First-principles data

CS<sub>2</sub> (space group P4<sub>2</sub>/mnm, tetragonal) | r2SCAN+D3(BJ) | theoretical direct gap E<sub>g</sub>,dir 3.160 eV
LaAgTiO4 (space group P4/nmm), at 12 GPa | B1WC | theoretical direct gap E<sub>g</sub>,dir 3.934 eV